DFT results

compound & system & method & remark & result \\
\hline
bare Ge(111), with adatoms and rest atoms (2×2) & surface Ge atom (bonded to 4 Ge; 1.4 Å below the surface's top heavy atom; one of 9 alike) & HSE06 ΔSCF on r²SCAN+rVV10 geometries & the real surface's full reconstruction is left out; a 3p hole stands in for the 3d one & core-level Ge 3d5/2 binding energy (from the vacuum level, calibrated to one measured line) 33.60 eV; core-level Ge 3d5/2 binding-energy shift (relative to the substrate's own line) -0.23 eV \\
Si0.5Ge0.5(100)-(2×1), with one H on each dimer atom & surface Ge atom (bonded to H and 2 Ge, and to C of the adsorbate; 0.1 Å above the adsorbate-free surface's top heavy atom) beside reacted hexafluorobutadiene (inserted into a surface Ge-Si bond), coverage 0.82 per nm² & r²SCAN ΔSCF on r²SCAN+rVV10 geometries & its lab check passed, but had no case like this; one random arrangement of the alloy; a 3p hole stands in for the 3d one; other products may be lower & core-level Ge 3d5/2 binding energy (from the vacuum level of the adsorbate-free surface, calibrated to one measured line) 34.09 eV; core-level Ge 3d5/2 binding-energy shift (relative to the substrate's own line) 0.46 eV; initial-state part of the Ge 3d5/2 shift (relative to the substrate's own line) 0.18 eV; final-state (screening) part of the Ge 3d5/2 shift (relative to the substrate's own line) 0.28 eV \\